First-principles data

monoclinic hafnium(IV) oxide in P2_1/c, monoclinic, Mg atom occupying a Hf lattice site, charge state +1, 1 unpaired electron by DFT-r2SCAN => d(Mg–O) for the 7th nearest O atom 2.40 Å